Calculated properties

## an N vacancy with added 2 F near the interface of SiO2 on GaN(1-100), 0.5 Å into the GaN from interface 1
r²SCAN results
remark: one site in one model; includes a wider rearrangement of the stack; not checked against measurements
binding energy (positive if bound) relative to 2 separate atoms of interstitial F 5.2 Å into the GaN (Fermi level at mid-gap of GaN): 8.32 eV